{"formula": "process that consumes W(C6H6)2(g) and 6 H2(g) and evolves 6 C2H4(g) per atom of solid tungsten deposited", "xc": "rev-vdW-DF2", "remark": "this method missed its lab check, putting depositions too far uphill", "E_elec(products) − E_elec(reactants) [eV]": -1.09, "ΔG_rxn (200 °C, each gas at 1 bar) [eV]": -0.78, "ΔG_rxn (300 °C, each gas at 1 bar) [eV]": -0.88, "ΔG_rxn (400 °C, each gas at 1 bar) [eV]": -0.97}
{"formula": "4H-CSi", "case": "complex of substitutional vanadium on the Si site and H in an interstitial position, quasi-cubic Si site, spin moment 1 μB in charge state +1 and 2 μB in charge state 0", "xc": "HISS", "remark": "such values missed their lab check", "emission FWHM at 0 K for electron capture in charge state +1 [eV]": 0.36, "emission linewidth at 0 K for hole capture by the 0 charge state [eV]": 0.33}
{"formula": "initially bare Nb(110), after adsorbing 9.8 I per nm²", "case": "0.92 nm² cell", "xc": "r²SCAN+rVV10", "remark": "a rebuilt layer, which a real surface needn't reach", "avg. Bader partial charge prior to modification, surface Nb binding 1 added I [e]": -0.04, "average Bader charge on surface Nb atoms with 1 added I, after surface modification [e]": 0.14, "average initial length of the Nb–Nb back bonds left unbroken by the modification, for surface Nb atoms that bond to 1 added I [angstrom]": 2.833, "post-modification average Nb–Nb back-bond distance (unbroken bonds) at surface Nb sites with 1 added I [angstrom]": 2.839}
{"formula": "H interstitial in amorphous Ga-Sn-Zn-O (Ga:Sn:Zn = 1:2:4)", "case": "site-averaged", "xc": "HSE06 + transition-state theory with r²SCAN prefactors", "remark": "a learned potential made the glass; not checked against measurements", "log₁₀ Γ (Γ in s⁻¹), minimum-barrier H hop between metal sites, charge -1, T = 100 °C": 2.6, "log₁₀ Γ (Γ in s⁻¹), minimum-barrier H hop between metal sites, charge -1, T = 250 °C": 5.8, "log₁₀ Γ (Γ in s⁻¹), minimum-barrier H hop between metal sites, charge -1, T = 400 °C": 7.5}
{"formula": "product complex (PC) for the ligand exchange RhCl(PF3)2(g) + SiH2I2(g) → RhI(PF3)2(g) + SiH2ClI(g)", "case": "total electron spin 0", "xc": "ωB97X-D3(BJ)", "Si-Cl bond distance (bond that forms during the reaction) [angstrom]": 2.06, "Mayer bond order of the new Si–Cl bond made by the reaction": 1.13}
{"formula": "Si2V", "sg": "#180", "case": "C40-type structure, tensile axis [0001], uniaxial stress state", "xc": "r2SCAN", "remark": "this method missed its lab check; run without spin, though a magnetic state lies lower at the highest stress", "ideal strength in tension (first peak of the true stress vs. strain curve) [GPa]": 37.8, "ratio of theoretical strength to Young's modulus (σth/E)": 0.086}
{"formula": "gas-phase dissociative electron attachment e⁻ + Cu(nacnac)(NCMe) → Cu(NCMe) + nacnac⁻", "case": "NCMe: acetonitrile, nacnac: N,N'-dimethyl-2,4-pentanediiminato", "xc": "r²SCAN-D4//ωB97X-D3(BJ)", "remark": "not checked against measurements", "thermodynamic threshold (T = 0 K) [eV]": 2.65}
{"formula": "product complex of the gas-phase abstraction Ru(acac)3 + OH → Ru(CH3C(O)CHC(CH2)O)(acac)2 + H2O", "case": "triplet; acac: acetylacetonate", "xc": "ωB97X-D3(BJ)", "r(C–H) of the scissile bond [angstrom]": 5.52, "C-H Mayer bond order (bond broken by the reaction)": 0.00, "O-H bond distance (bond that forms during the reaction) [angstrom]": 0.97, "Mayer bond order of the new O–H bond made by the reaction": 0.98}
{"formula": "GeSe (amorphous)", "case": "reaction Ge-Se + NH3 → Ge-NH2 + H-Se of one molecule with one Ge-Se bond, at a typical Ge–Se–Ge linkage of 98°, breaking bond 2.4 Å, target Ge bonded to 4 Se, leaving Se to 2 Ge", "xc": "PBE0-D3(BJ) on r²SCAN+rVV10 geometries", "remark": "a learned potential made the glass; a higher saddle may lie on the way", "calculated HOMO–LUMO gap of the transition-state cell at Γ [eV]": 1.85}
{"formula": "Al7BN8", "sg": "#8", "case": "substitutional Ru on the Al site (RuAl), ordered compound, not a random alloy, Wyckoff site 4b, 4 × N at d_avg = 1.90 Å", "xc": "HSE06", "nearest-neighbour Ru–N distance, charge state +3 [angstrom]": 1.77, "off-centre displacement of the Ru atom at charge +3 [angstrom]": 0.19, "nearest-neighbour Ru–N distance, charge state +2 [angstrom]": 1.77, "off-centre displacement of the Ru atom at charge +2 [angstrom]": 0.22, "nearest-neighbour Ru–N distance, charge state +1 [angstrom]": 1.89, "off-centre displacement of the Ru atom at charge +1 [angstrom]": 0.18}
{"formula": "layered hexagonal ZnO, held flat, with Ge substituted on 4.17% of cation sites and 4.17% of cation sites left vacant for charge compensation", "case": "unstressed, disorder represented by a single Zn44Ge2O48 quasirandom cell", "xc": "PBEsol", "remark": "not checked against measurements", "energy relative to the wurtzite-type (B4) structure [meV per formula unit]": 91.1}
{"formula": "LaAlO3 (amorphous)", "case": "reaction Al-O + HF → Al-F + H-O of one molecule with one Al-O bond, at one 1.78 Å bond picked for a low transition state, with the attacked Al bonded to 4 O, and the leaving O to 3 Al and 1 La at angles of 91°, 92° and 175° to the bond, in the product", "xc": "r²SCAN+rVV10", "remark": "a learned potential made the glass; other bonds change too; the molecule falls apart with no barrier; the attacked bond doesn't fully break", "Al–O distance (attacked atom to leaving atom) [angstrom]": 1.97, "internuclear distance r between the attacked aluminum and the fluorine of the attacking molecule [angstrom]": 1.81, "F–H distance (F from the molecule, H the transferred atom) [angstrom]": 1.92, "distance d(O–H) between the leaving and transferred atoms [angstrom]": 0.98}